Li5Ni2Mn5O12 (C2, monoclinic) | PBE+U | largest local spin magnetic moment μ_spin: 4.470 μ_B